Crystal, Symmetry, Case, Theory, Remark, Bulk modulus B [GPa]
Mg3CrO6, R3, on the lattice of Mg3MoO6, DFT-PBEsol, -, 70
Mg2Ag3Cd3, P-6m2, -, DFT-PBEsol, -, 78
La2Zn2Cu, C2/m, -, PET-MAD-S 1.6 (machine-learned potential), doubtful: it relaxed to a cell whose proportions differ from the given one's by over 8%, 48
Ru2PtNiN, #123, external pressure of 10 GPa, DFT-PBEsol, -, 344